Computed values

1. HfZrCN (P4mm), neutral Hf vacancy (next to 4 C and 2 N), 48-atom cell: SCAN+rVV10 N(E) within ~0.4 eV of E<sub>F</sub> 0.217 states/eV per atom
2. Hf<sub>2</sub>Te<sub>3</sub> (R-3, rhombohedral), bromine incorporated on the tellurium sublattice, 1 in 18: HSEsol N(E) within ~0.4 eV of E<sub>F</sub> 0.365 states/eV per atom
3. OsTlOCl<sub>4</sub>, isolated sheet: DFT (LDA) N(E) within ~0.4 eV of E<sub>F</sub> 0.532 states/eV per atom
4. Sc<sub>2</sub>AgAuAl<sub>2</sub> (P3, trigonal): DFT-r2SCAN N(E) within ~0.4 eV of E<sub>F</sub> 0.364 states/eV per atom